Simulation summary

compound  symmetry  functional  remark  formation energy [eV/atom]
RuPSe  P21/c  SCAN  doubtful: it includes the strain energy of another functional's geometry  -0.50
Cd2SeTe4Zn3  R3m  r2SCAN meta-GGA  -  -0.59
yttrium cobalt phosphide YCo2P2  I4/mmm  RPA@PBEsol  doubtful: it includes the strain energy of another functional's geometry  -0.98
W5Pb  Cmmm  BEEF-vdW  -  0.62
Sr3AlO  Pm-3m  PBEsol+D3(BJ)  -  -1.25
Ba2NH  P-3m1  RPA@r2SCAN  -  -0.62
CdSnAsSb  I212121  HSE06 hybrid DFT  doubtful: it includes the strain energy of another functional's geometry  -0.13
Zn2OCl2  P-3m1  DFT-LDA  -  -1.31
ZrRuAuZn  Pmmm  r2SCAN meta-GGA  -  -0.40
Al5GaSn  P4/mmm  DFT-LDA  -  0.15
Mn5Ge  P-3m1  HSE06 hybrid DFT  -  0.14
GeMgTe2  P6_3mc  rVV10  -  -0.37